Calculated properties

- Ru (0001), bare, H2O adsorbed on a full inhibitor layer of HCOOH (bound by HCOOH → CHO2* + ½ H2; 7.6 per nm²), 1.57 nm² cell: r²SCAN+rVV10 shortest distance from the molecule's O to the surface's Ru 2.19 Å, shortest distance from the molecule's H to the surface's O 1.66 Å, net Bader charge of the adsorbed molecule 0.08 e